Computed values

formula	symmetry	case	theory	result
Cr2Mn	C2/m	-	LDA	electronic DOS in a window of about ±0.2 eV centered on the Fermi energy 1.283 states/eV per atom
Ca2La2Pd2CuAg	Cm	at 1.5 GPa	HSE06	electronic DOS in a window of about ±0.2 eV centered on the Fermi energy 0.559 states/eV per atom
LaZn2	Imma	+1.5% biaxial strain in the (010) plane	PBEsol	electronic DOS in a window of about ±0.2 eV centered on the Fermi energy 0.823 states/eV per atom; strain energy 1.668 meV/atom; mean in-plane stress σ∥ (positive = tensile) 1.195 GPa
Y2Cr2B3	C2/m	on the lattice of Y2Cr2C3	AM05	electronic DOS in a window of about ±0.2 eV centered on the Fermi energy 0.706 states/eV per atom